DFT results

| Compound | Space group | Case | Functional | Result |
|---|---|---|---|---|
| SiGe | Cm | +3.6% biaxial strain in the (001) plane, other dimensions held | GFN1-xTB (tight binding) | E(ε) − E(0) 29.32 meV per atom; half-trace of the in-plane stress tensor (compression negative) 5.024 GPa |
| ZnCl2 | - | sheet | DFT (PBE) | valence band maximum below the vacuum level 7.9 eV |
| Lu2ZnS4 | Fd-3m | in the Lu2CdS4 lattice | DFT (PBEsol) | ν_H 0.253; polycrystalline P-wave velocity 4.208 km s⁻¹; speed of sound (shear waves, polycrystal) 2.420 km s⁻¹; Debye temperature from elastic constants 279.5 K |
| Na2ScBiSb | P4/nmm | at 0.5 GPa | rVV10 | DOS near E_F (about ±0.2 eV) 0.798 states/eV per atom |
| Hf2SnSiO8 | I-4m2 | biaxial ε_∥ = -3%, (001) plane | DFT (PBE) | lowest Γ-point phonon frequency excluding acoustic modes (imaginary reported as negative) -61.74 cm⁻¹; ⟨ε_∞⟩ 4.316; isotropically averaged refractive index n(λ → ∞) 2.078; signed birefringence (n_ε − n_ω) 0.111 |
| Zr3WRu2Si3 | Amm2 | biaxial ε_∥ = +1.5%, (100) plane | DFT (PBEsol) | distance from Ru to its farthest first-shell neighbor 3.032 Å; strain perpendicular to the (100) plane -1.650 % |
| hcp Mg | - | ε_biax = -2.4% in the (11-20) plane, all other strains zero | PET-OMAD-S (machine-learned potential) | E(ε) − E(0) 7.169 meV per atom; half-trace of the in-plane stress tensor (compression negative) -2.258 GPa |
| CsTlBr3 | Fm-3m | - | DFT (LDA) | atomic volume 36 Å³ per atom |